Calculated properties

## BaCu2 (P6/mmm, #191)
GGA-PBEsol results
density of states within about 0.2 eV of the Fermi level: 0.429 states/eV per atom
mean Fermi velocity: 5.305 10⁵ m/s
shear modulus (Hill average): 20.76 GPa
Young's modulus (Hill average): 54.10 GPa
elastic constant C11: 78.55 GPa
elastic constant C12: 37.11 GPa

## MgTaCo2 (P4/mmm, #123)
HSE results
density of states within about 0.2 eV of the Fermi level: 0.331 states/eV per atom
spin polarisation near the Fermi level: -3.37 %
largest spin moment on one atom: 1.565 μB

## ditungsten nitride (P6_3/mmc, #194), (0001)-plane biaxial strain: +1.6%, cell clamped out of plane
r²SCAN results
density of states within about 0.2 eV of the Fermi level: 0.619 states/eV per atom
energy relative to the unstrained cell: 16.48 meV/atom
mean in-plane stress, positive in tension: 13.06 GPa

## Ca2MgPd2 (Immm, #71), (001)-plane biaxial strain: +2.4%
HSE results
density of states within about 0.2 eV of the Fermi level: 0.360 states/eV per atom
energy relative to the unstrained cell: 8.338 meV/atom
mean in-plane stress, positive in tension: 2.445 GPa